Computed values

Q: What does Meep, on r2SCAN+rVV10 with the gap of HSE06 give for In4GeSb2Te (I-42m)?
A: The wire-grid extinction ratio at 193 nm is 12.0 dB and the wire-grid transmittance at 193 nm is 29 %.

Q: What does DFT (r2SCAN) give for PuVSi3 (P63/mmc)?
A: The mean absorption of a small sphere in water from 400 to 700 nm is 9.8 μm² per μm³.

Q: What does r2SCANh, of the electrons alone, at long wavelengths give for CGGG (Ia-3d)?
A: The birefringence is 0.000 and the refractive index is 1.834.
As measured, it has a refractive index of 1.846 (at 589 nm).

Q: What does r2SCAN+rVV10 give for SrSc2Te4 (Pnma)?
A: The formation energy is -1.61 eV/atom.

Q: What does DFT (r2SCAN) give for HfTiZnN (Cmcm)?
A: The volume is 13.7 Å³/atom.

Q: What does hybrid DFT (HSE06) give for Rb2Te3O7 (P-1)?
A: The calculated band gap is 4.42 eV.

Task: estimate the r2SCAN+rVV10 result for the Mg4CdTe5(120) surface (I-4).
Answer: surface energy 0.45 J/m2

Task: estimate the r2SCAN+rVV10 result for Ag2BeSnS4 (I-42m).
Answer: density 4.70 g/cm³, energy above competing phases 51 meV/atom and cohesive energy 3.76 eV/atom